Simulation summary

amorphous InGaZnO4 of low density (5.53 g/cm³), O atom (bonded to 2 In and 1 Ga at 1.89 to 2.20 Å), defect-free, quenched sample 1
functional: DFT-r2SCAN
remark: such values missed their lab check; a learned potential made the glass
quadrupole coupling C_Q of ¹⁷O: 5.22 MHz
field-gradient asymmetry η: 0.25